First-principles data

## MgCdSSe in Pmn2_1, no. 31, (100)-oriented surface, d_slab = 8.3 Å
DFT-LDA results
CBM depth below vacuum: 4.11 eV

## In2Al3N5 in C2, (100) surface, 7.3 Å film
HISS results
calculated energy band gap: 1.94 eV

## L12 TiPd3, Ti-site W (WTi), 1 in every 8 substituted
MS-PBEl results
remark: doubtful: it includes the strain energy of another functional's geometry
substitution energy E_sub: 3.51 eV

## Ti4WGe3 in I4/mcm, (101) surface, 6.8 Å film
optB88-vdW results
density of states within about 0.2 eV of the Fermi energy: 1.063 states/eV per atom

## SrLaO4 in Cm, no. 8, (010)-oriented surface, d_slab = 4.1 Å
r²SCAN+D3(BJ)-ATM results
density of states within about 0.2 eV of the Fermi energy: 1.196 states/eV per atom

## Cr3Se4 in P-1, no. 2, Cr-site vanadium (site 1 of 2), 1 in every 12 substituted
HSE06 hybrid DFT results
remark: doubtful: it includes the strain energy of another functional's geometry
substitution energy E_sub: -1.07 eV

## Sn4S5 in I4/m, no. 87
r2SCAN meta-GGA results
frequency of the lowest Γ-point optical mode (negative values denote imaginary frequencies): 58.31 cm^-1

## Zr3TiRh4 in P4/mmm, (110) surface, 11.0 Å film
TM results
remark: doubtful: it includes the strain energy of another functional's geometry
specific surface energy: 1.97 J/m2

## Y2PdSe in R-3m, (11-20) surface, 7.9 Å film
r2SCAN meta-GGA results
mean nearest-neighbour (NN) spacing: 2.775 Å
slab thickness between the outermost nuclei: 6.403 Å
shortest interatomic distance: 2.688 Å

## Sc2Ag3Ga2 in Cmmm, no. 65, (110)-oriented surface, d_slab = 12.0 Å
r²SCAN+D3(BJ)-ATM results
remark: doubtful: it includes the strain energy of another functional's geometry
specific surface energy: 1.40 J/m2

## Rh2CoCu2Al5 in Amm2, no. 38
GGA-PBEsol results
magnetization M: 0.02 μ_B/atom

## BaMo3Te3 in P6_3/m, no. 176
HSE06 hybrid DFT results
formation enthalpy: -0.72 eV atom⁻¹

## CuPbF6 in P-1, no. 2, neutral antisite Pb on the Cu sublattice (PbCu), periodic cell with 32 atoms
r2SCAN meta-GGA results
net spin magnetic moment per cell: 3 μ_B
highest spin moment of any atom: 0.832 μ_B

## RbKAuAs in Ama2
DFT-LDA results
average electron effective mass: 0.32 m_0

## GdCu2Ge2 in I4/mmm, no. 139, (100)-oriented surface, d_slab = 6.0 Å
HSE06 hybrid DFT results
calculated energy band gap: 0.00 eV

## ordered AlTe0.5Se0.5 in P3m1, no. 156, Al-site Zn (ZnAl) (site 2 of 4), 1 in every 16 substituted
rev-vdW-DF2 results
remark: doubtful
substitution energy E_sub: 0.65 eV

## SrCaSb in I4/mmm, no. 139, Sb-site Sn (SnSb), 1 in every 10 substituted
B1WC results
remark: doubtful
calculated widest band gap in the vicinity of the Fermi level: 0.480 eV
calculated HOMO-LUMO energy gap ΔE_HL: 0.480 eV

## MgC2, slab model of the (110) surface, ≈14-Å-thick layer
HSE06 hybrid DFT results
ionization potential (IP): 7.25 eV

## In2Al2PAs3 in Pmm2, no. 25, In-site Sn (SnIn) (next to 4 As), 1 in every 8 substituted
HSE06 hybrid DFT results
calculated widest band gap in the vicinity of the Fermi level: 1.371 eV
calculated HOMO-LUMO energy gap ΔE_HL: 0.000 eV

## In2Ga4Te3Se3 in Cm, no. 8, freestanding sheet, 1-layer
DFT-LDA results
remark: doubtful
ionization potential (IP): 5.59 eV

## TiMo in Pmmn, no. 59, (010)-oriented surface, d_slab = 8.9 Å
GGA-PBEsol results
specific surface energy: 2.48 J/m2

## Mn3B2O6 in Pnnm, no. 58, O-site N (NO) (site 2 of 2), 1 in every 24 substituted
r2SCAN meta-GGA results
remark: not the ground state; doubtful
calculated widest band gap in the vicinity of the Fermi level: 1.232 eV

## TiW2 in I4/mmm, (001) surface, 19.0 Å film
r²SCAN+SOC results
work function: 4.04 eV

## BaMgGa3, slab model of the (100) surface, ~14 Å thick, outermost Ga replaced by Al
r2SCAN meta-GGA results
work function: 3.46 eV